Calculated properties

We ran r2SCAN+rVV10 on KLiSc₂Se₄ (R3̄m, No. 166) (remark: the crystal is unstable) and found that its reaction energy for release of solid selenium is 2.85 eV per Se atom.
We ran r2SCAN+rVV10 on LaCuSe₂ (P2₁/c, No. 14) and found that its reaction energy for release of solid selenium is 0.60 eV per Se atom and its first-step mass loss due to Se release is 11.0 %.
When Ba2Hf2Se5S (P21/m) is calculated with r2SCAN+rVV10 (remark: the crystal is unstable), the reaction energy for release of solid selenium is 1.52 eV per Se atom.
We ran r2SCAN+rVV10 on AgPSe₃ (C2/m, No. 12) (remark: the crystal is unstable) and found that its reaction energy for release of solid selenium is -0.09 eV per Se atom.
When RaLuCuSe3 (C2/m) is calculated with DFT-r2SCAN (remark: the crystal is unstable), the reaction energy for release of solid selenium is -0.66 eV per Se atom.
When BaCuScSe₃ (Cmcm, No. 63) is calculated with r2SCAN+rVV10, the reaction energy for release of solid selenium is 1.20 eV per Se atom and the first-step mass loss due to Se release is 8.2 %.
We ran r2SCAN+rVV10 on Ba2Sb2Se5 (P-3m1) (remark: the crystal is unstable) and found that its reaction energy for release of solid selenium is 0.14 eV per Se atom.
When CsKSe (P6₃/mmc, No. 194) is calculated with r2SCAN+rVV10 (remark: the crystal is unstable), the reaction energy for release of solid selenium is 3.92 eV per Se atom.
We ran r2SCAN+rVV10 on NaSbSe2 (C2/c) and found that its reaction energy for release of solid selenium is 0.70 eV per Se atom and its first-step mass loss due to Se release is 26.1 %.